the trigonal SrAg$_{2}$Te$_{2}$(11-20) surface (P-3m1) (film thickness 13.9 Å) was studied in HISS, where its E$_{vac}$ − E$_{CBM}$ equals 2.83 eV. trigonal MgZrSb$_{2}$ (P-3m1) was studied in r2SCAN, where its average volume per atom equals 25.6 Å^3/atom. Within HSE12s, CaFeC (P4/nmm) is found to have a calculated band gap of 0.00 eV. the trigonal TiTa$_{6}$Nb$_{2}$(11-20) surface (P-3m1) (film thickness 9.2 Å) was studied in r2SCAN, where its surface energy per unit area equals 2.41 J m⁻². Within PBEsol, the Pt$_{\mathrm{Ge}}$ defect (site 2 of 2) in orthorhombic germanium disulfide (Fdd2) (1 of 12 replaced) is found to have a calculated highest occupied to lowest unoccupied eigenvalue gap of 0.526 eV. Within WC, a sheet of HfZrS3Se (C2/m) (2 layers) is found to have an E$_{vac}$ − E$_{CBM}$ of 5.31 eV. Within r2SCAN, tetragonal YLu$_{5}$Al$_{2}$N$_{2}$ (I4/mmm) is found to have a density of electronic states g(E) within roughly 0.4 eV on either side of the Fermi level of 0.373 states/eV per atom and a ΔE$_{mix}$ vs. Pm-3m Y$_{3}$AlN and Pm-3m Lu$_{3}$AlN of 2.652 meV per atom. the hexagonal ScIrSn(10-10) surface (P-62m) (film thickness 6.5 Å) was studied in BEEF-vdW, where its vacuum work function equals 4.08 eV.